Computed values

Nb3F7 (Cmce), (010) surface, slab: large
functional: the study of adsorption in HSE06+D4 (starting from r²SCAN+rVV10's structures)
adsorption energy E_ads of CO calculated using HSE06 with the D4 dispersion correction: -0.61 eV

CuGaOS (P2_1/c), (100) face
functional: the study of adsorption in HSE06+D4 (starting from r²SCAN's structures)
adsorption energy E_ads of CO calculated using HSE06 with the D4 dispersion correction: -0.54 eV

PdPt3Sn4S4 (P-1), (001) surface
functional: the study of adsorption in HSE06+D4 (starting from r²SCAN+rVV10's structures)
adsorption energy E_ads of CO calculated using HSE06 with the D4 dispersion correction: -1.08 eV

AgCuZnSiS4 (Pc), (010) face
functional: the study of adsorption in HSE06+D4 (starting from r²SCAN's structures)
adsorption energy E_ads of CO calculated using HSE06 with the D4 dispersion correction: -0.57 eV

V6Rh27Cd17Zn12Ge (Fmm2), (001) face
functional: the study of adsorption in HSE06+D4 (starting from r²SCAN's structures)
remark: on one of two sides that nearly tie
adsorption energy E_ads of CO calculated using HSE06 with the D4 dispersion correction: -0.28 eV
HSE06+D4 adsorption energy difference ΔE_H* − ΔE_CO*: 0.11 eV

SnO2 (Pbcn), (100) surface
functional: the study of adsorption in HSE06+D4 (starting from r²SCAN+rVV10's structures)
adsorption energy E_ads of CO calculated using HSE06 with the D4 dispersion correction: -0.67 eV

W9Se6S11 (C2/m), (001) face, slab: large
functional: the study of adsorption in HSE06+D4 (starting from r²SCAN+rVV10's structures)
adsorption energy E_ads of CO calculated using HSE06 with the D4 dispersion correction: -1.00 eV

SrCa2GeI2 (F222), (103) surface
functional: the study of adsorption in HSE06+D4 (starting from r²SCAN+rVV10's structures)
adsorption energy E_ads of CO calculated using HSE06 with the D4 dispersion correction: -0.87 eV

Co4Sc3Cr2V3O16 (P2), (10-1) face, slab: large
functional: the study of adsorption in HSE06+D4 (starting from r²SCAN's structures)
remark: on one of two sides that nearly tie
adsorption energy E_ads of CO calculated using HSE06 with the D4 dispersion correction: -1.07 eV

half-Heusler ZrPtSn, (100) face, slab: large
functional: the study of adsorption in HSE06+D4 (starting from r²SCAN+rVV10's structures)
adsorption energy E_ads of CO calculated using HSE06 with the D4 dispersion correction: -1.72 eV

BaSc2Te4 (P2/m), (001) face
functional: the study of adsorption in HSE06+D4 (starting from r²SCAN's structures)
adsorption energy E_ads of CO calculated using HSE06 with the D4 dispersion correction: -0.40 eV

ordered inverse spinel Mg2MnO4, (110) face, slab: large
functional: the study of adsorption in HSE06+D4 (starting from r²SCAN's structures)
adsorption energy E_ads of CO calculated using HSE06 with the D4 dispersion correction: -0.39 eV

Mg4HfTi3N8 (C2/m), (221) surface
functional: the study of adsorption in HSE06+D4 (starting from r²SCAN+rVV10's structures)
adsorption energy E_ads of CO calculated using HSE06 with the D4 dispersion correction: -0.93 eV

GaAlSe3 (Cc), (010) surface, slab: large
functional: the study of adsorption in HSE06+D4 (starting from r²SCAN+rVV10's structures)
adsorption energy E_ads of CO calculated using HSE06 with the D4 dispersion correction: -0.41 eV

AgMg3Pd(PO4)3 (C2/c), (110) surface, slab: large
functional: the study of adsorption in HSE06+D4 (starting from r²SCAN+rVV10's structures)
adsorption energy E_ads of CO calculated using HSE06 with the D4 dispersion correction: -0.91 eV

PbBiCu3O4 (P2/c), (100) face, slab: large
functional: the study of adsorption in HSE06+D4 (starting from r²SCAN's structures)
adsorption energy E_ads of CO calculated using HSE06 with the D4 dispersion correction: -0.35 eV

Ag2AlBSe4 (I-4), (110) face
functional: the study of adsorption in HSE06+D4 (starting from r²SCAN's structures)
adsorption energy E_ads of CO calculated using HSE06 with the D4 dispersion correction: -1.37 eV

MgScCrS4 (Imma), (110) surface, slab: large
functional: the study of adsorption in HSE06+D4 (starting from r²SCAN's structures)
adsorption energy E_ads of CO calculated using HSE06 with the D4 dispersion correction: -0.86 eV

Pd2SiSe4 (I422), (110) face, slab: large
functional: the study of adsorption in HSE06+D4 (starting from r²SCAN's structures)
adsorption energy E_ads of CO calculated using HSE06 with the D4 dispersion correction: -1.27 eV

CuGaSiTe4 (I-4), (100) face, slab: large
functional: the study of adsorption in HSE06+D4 (starting from r²SCAN's structures)
adsorption energy E_ads of CO calculated using HSE06 with the D4 dispersion correction: -0.82 eV

AgBi4ReO10 (P-1), (-111) surface, slab: large
functional: the study of adsorption in HSE06+D4 (starting from r²SCAN's structures)
adsorption energy E_ads of CO calculated using HSE06 with the D4 dispersion correction: -0.65 eV

Pt2SiP2Se (Pca2_1), (010) face, slab: large
functional: the study of adsorption in HSE06+D4 (starting from r²SCAN+rVV10's structures)
adsorption energy E_ads of CO calculated using HSE06 with the D4 dispersion correction: -1.38 eV